Mg4IrCu3 (P4/mmm), neutral Mg vacancy, 32-atom cell, from the pure elements / PET-OMat-S (machine-learned potential) / formation enthalpy 1.7 eV
orthorhombic SnAu3Sb2 (#69) / HISS / calculated E_gap 0.0 eV
monoclinic AlCrSe3 (#11), freestanding sheet, 1L / DFT-LDA / magnetic moment per atom 0.6 Bohr magnetons per atom
SnTi2Hf2S10, freestanding sheet / HSE / valence band maximum below the vacuum level 6.9 eV
tetragonal PdPtSi (#129), Ga_Si, 1/8 substitution / HSEsol / average DOS within approximately ±0.4 eV of the Fermi level 0.104 states/eV per atom
Mg2Zn2CdSe4Te (Cm) / SevenNet-l3i5+D3(BJ) (machine-learned potential) / formation enthalpy -0.8 eV/atom
TaN (P-62m), Li substituting for Ta (6-fold site), 1 in 18 / r2SCAN+SOC / average DOS within approximately ±0.4 eV of the Fermi level 0.164 states/eV per atom
orthorhombic Mg2GeSiN4(010) slab (#31), d_slab = 11.4 Å / HISS / CBM depth below vacuum 1.7 eV